Relaxed structures from a DFT study of these cases:
- tricarbonyl(trimethylenemethane)ruthenium adsorbed on a full inhibitor layer of benzaldehyde (bound by benzaldehyde → benzaldehyde*; 2.2 per nm²) on bare TiN(100)
- the reaction [C7H6O]* + Ru(tmm)(CO)3 → [C7H6O]Ru(tmm)(CO)2* + CO (Ru(tmm)(CO)3 = tricarbonyl(trimethylenemethane)ruthenium) at a full inhibitor layer of benzaldehyde (bound by benzaldehyde → benzaldehyde*; 2.2 per nm²) on bare TiN(100)
- tricarbonyl(trimethylenemethane)ruthenium adsorbed on a full inhibitor layer of benzaldehyde (bound by benzaldehyde → benzaldehyde*; 2.2 per nm²), less one molecule per cell, on bare TiN(100)
- the reaction Ru(tmm)(CO)3 → Ru(tmm)(CO)2* + CO* (Ru(tmm)(CO)3 = tricarbonyl(trimethylenemethane)ruthenium) at a full inhibitor layer of benzaldehyde (bound by benzaldehyde → benzaldehyde*; 2.2 per nm²), less one molecule per cell, on bare TiN(100)
- the reaction [C7H6O]* + Ru(tmm)(CO)3 → [C7H6O]Ru(tmm)(CO)2* + CO (Ru(tmm)(CO)3 = tricarbonyl(trimethylenemethane)ruthenium) at a full inhibitor layer of benzaldehyde (bound by benzaldehyde → benzaldehyde*; 2.2 per nm²), less one molecule per cell, on bare TiN(100)

They can include metastable forms and reference structures, such as a clean host or a free molecule. Learned potentials proposed many of the starting structures, and made any amorphous part.

A slab (C27H24N80O5RuTi80, net moment 0.2 μB), relaxed in r2SCAN+rVV10 with the first 80 atoms held:
217
Lattice="13.3585 0 0 0 13.3585 0 0 0 27.5" pbc="T T F"
N 0 0 6
N 6.679 0 6
Ti 4.676 0.668 6
Ti 11.355 0.668 6
N 2.672 1.336 6
N 9.351 1.336 6
Ti 0.668 2.004 6
Ti 7.347 2.004 6
N 5.343 2.672 6
N 12.023 2.672 6
Ti 3.34 3.34 6
Ti 10.019 3.34 6
N 1.336 4.008 6
N 8.015 4.008 6
Ti 6.011 4.676 6
Ti 12.691 4.676 6
N 4.008 5.343 6
N 10.687 5.343 6
Ti 2.004 6.011 6
Ti 8.683 6.011 6
N 0 6.679 6
N 6.679 6.679 6
Ti 4.676 7.347 6
Ti 11.355 7.347 6
N 2.672 8.015 6
N 9.351 8.015 6
Ti 0.668 8.683 6
Ti 7.347 8.683 6
N 5.343 9.351 6
N 12.023 9.351 6
Ti 3.34 10.019 6
Ti 10.019 10.019 6
N 1.336 10.687 6
N 8.015 10.687 6
Ti 6.011 11.355 6
Ti 12.691 11.355 6
N 4.008 12.023 6
N 10.687 12.023 6
Ti 2.004 12.691 6
Ti 8.683 12.691 6
Ti 0 0 8.112
Ti 6.679 0 8.112
N 4.676 0.668 8.112
N 11.355 0.668 8.112
Ti 2.672 1.336 8.112
Ti 9.351 1.336 8.112
N 0.668 2.004 8.112
N 7.347 2.004 8.112
Ti 5.343 2.672 8.112
Ti 12.023 2.672 8.112
N 3.34 3.34 8.112
N 10.019 3.34 8.112
Ti 1.336 4.008 8.112
Ti 8.015 4.008 8.112
N 6.011 4.676 8.112
N 12.691 4.676 8.112
Ti 4.008 5.343 8.112
Ti 10.687 5.343 8.112
N 2.004 6.011 8.112
N 8.683 6.011 8.112
Ti 0 6.679 8.112
Ti 6.679 6.679 8.112
N 4.676 7.347 8.112
N 11.355 7.347 8.112
Ti 2.672 8.015 8.112
Ti 9.351 8.015 8.112
N 0.668 8.683 8.112
N 7.347 8.683 8.112
Ti 5.343 9.351 8.112
Ti 12.023 9.351 8.112
N 3.34 10.019 8.112
N 10.019 10.019 8.112
Ti 1.336 10.687 8.112
Ti 8.015 10.687 8.112
N 6.011 11.355 8.112
N 12.691 11.355 8.112
Ti 4.008 12.023 8.112
Ti 10.687 12.023 8.112
N 2.004 12.691 8.112
N 8.683 12.691 8.112
Ti 4.682 0.648 10.238
Ti 11.337 0.65 10.234
N 2.675 1.336 10.24
N 9.351 1.34 10.242
Ti 0.66 2.008 10.218
Ti 7.35 2.007 10.2
N 5.342 2.667 10.244
Ti 3.347 3.336 10.227
Ti 10.022 3.343 10.227
N 1.33 4.006 10.239
N 8.017 4.008 10.236
Ti 6.02 4.673 10.224
N 4.003 5.345 10.24
Ti 1.981 6.009 10.227
Ti 8.695 5.995 10.206
N 6.679 6.68 10.235
Ti 11.364 7.321 10.243
Ti 4.667 7.356 10.219
N 2.667 8.02 10.247
N 9.355 8.019 10.242
Ti 0.659 8.669 10.238
Ti 7.335 8.689 10.22
N 12.024 9.344 10.245
N 5.345 9.355 10.244
Ti 3.365 10.037 10.228
Ti 10.042 10.044 10.222
N 1.336 10.684 10.243
N 8.014 10.691 10.237
Ti 5.991 11.368 10.233
Ti 12.669 11.362 10.219
Ti 2.031 12.684 10.22
Ti 8.697 12.694 10.232
N 0.005 13.357 10.24
N 6.686 0 10.252
N 12.02 2.666 10.251
Ti 12.669 4.689 10.251
N 10.682 5.338 10.288
N 13.354 6.676 10.251
N 4.011 12.024 10.277
N 10.685 12.024 10.275
Ti 2.676 1.332 12.231
N 7.338 2.005 12.239
Ti 1.347 4.005 12.23
Ti 4.01 5.347 12.231
Ti 6.667 6.69 12.223
Ti 2.669 8.007 12.24
Ti 9.355 8.015 12.22
Ti 12.025 9.35 12.249
Ti 1.357 10.682 12.225
Ti 8.026 10.686 12.216
Ti 13.356 13.357 12.224
Ti 6.68 0.032 12.31
Ti 9.344 1.347 12.288
N 0.686 1.995 12.349
Ti 5.352 2.685 12.268
Ti 12.047 2.66 12.282
N 10.022 3.312 12.274
Ti 7.979 4.002 12.318
N 8.66 6.049 12.272
Ti 13.348 6.675 12.314
Ti 5.345 9.335 12.284
N 3.334 10.005 12.334
N 10.012 9.998 12.349
N 6.038 11.363 12.339
N 12.706 11.356 12.328
N 8.682 12.682 12.32
N 4.672 0.675 12.367
N 11.362 0.675 12.36
N 3.339 3.342 12.393
N 6.003 4.693 12.368
N 12.685 4.657 12.38
Ti 10.627 5.308 12.447
N 2.012 6.005 12.366
N 4.667 7.345 12.363
N 11.335 7.343 12.392
N 0.673 8.691 12.38
N 7.361 8.688 12.354
N 1.993 12.693 12.351
Ti 4.027 12.032 12.48
Ti 10.689 12.03 12.499
O 9.957 4.939 14.412
H 12.701 10.537 14.449
O 3.963 11.839 14.424
O 10.62 11.952 14.412
C 8.655 4.569 14.572
O 0.082 6.603 14.61
H 6.06 10.358 14.565
O 12.413 2.475 14.718
C 8.917 2.051 14.815
C 8.152 3.277 14.803
H 7.976 5.393 14.814
C 6.88 0.687 14.882
C 8.281 0.818 14.882
H 9.994 2.101 14.911
H 7.24 8.21 14.944
H 8.898 13.29 14.926
C 6.125 1.883 15.039
C 6.726 3.118 15.012
C 5.534 9.507 14.989
H 6.409 13.085 15.071
H 5.058 1.81 15.23
H 6.13 4.013 15.163
C 12.599 6.029 15.191
C 3.509 10.914 15.219
C 12.098 3.41 15.346
C 6.206 8.314 15.257
H 0.912 8.89 15.396
C 4.209 9.711 15.469
C 12.555 10.145 15.45
C 10.526 11.521 15.626
H 2.538 11.079 15.697
C 5.58 7.277 15.938
C 0.099 9.262 16.007
Ru 11.376 4.955 16.063
H 6.111 6.356 16.147
C 3.613 8.657 16.208
C 11.458 10.626 16.202
H 9.695 11.886 16.235
C 4.273 7.466 16.414
H 2.627 8.811 16.627
H 9.148 6.469 16.963
H 3.786 6.676 16.976
H 8.972 4.031 17.294
C 10.181 6.422 17.291
C 13.318 8.845 17.33
H 10.683 7.366 17.457
C 11.328 10.197 17.542
C 10.008 4.03 17.614
H 0.67 8.154 17.767
H 10.383 3.105 18.033
C 10.625 5.258 17.984
C 12.057 5.166 18.128
C 12.251 9.331 18.094
H 10.495 10.56 18.136
H 12.613 6.078 18.308
H 12.475 4.265 18.558
H 12.14 9.016 19.125
